## WZrSi in Ima2, no. 46
PBEsol results
bulk modulus: 200 GPa

## VHf3O8 in Cm, no. 8
SevenNet-0 (machine-learned potential) results
bulk modulus: 148 GPa

## TaMoS4 in P-6m2
PBE+D3(BJ) results
bulk modulus: 60 GPa

## Zn4Cd3MgO8 in Cm, no. 8
MACE-MPA-0 (machine-learned potential) results
bulk modulus: 106 GPa

## diamond-cubic germanium
r²SCAN results
bulk modulus: 71 GPa
observed: bulk modulus 77.2 GPa (isothermal)

## Ga4Sb3P in P-43m
PBE+D3 results
bulk modulus: 53 GPa

## Cd2SO in P4/mmm, no. 123
MACE-MPA-0 (machine-learned potential) results
bulk modulus: 105 GPa

## Zn2Au2Ca3Sr3 in Amm2, no. 38
PET-OMAD-S (machine-learned potential) results
bulk modulus: 31 GPa